Compound, System, Method, "∠(new bond, bond to LG) [deg]"
first intermediate of the wet-etch step in which aqueous H3PO4 breaks the Si-N bond of the silicon nitride cluster Si(NH2)F2-N(SiH3)2, "3 further explicit waters, etchant at 1 mol/L, associative path; at this point: adduct", B3LYP-D4/C-PCM, 88
wet-etch intermediate for breaking the Zr-N bond of Zr(OH)3-NHZr(OH)3 (cluster model for the oxidised surface of Zr nitride) with aqueous HF, "3 further explicit waters, etchant at 1 mol/L, a path on which the metal first binds the new group; at this point: with the bond whole and a new group other than water on the metal", B3LYP-D4/C-PCM, 84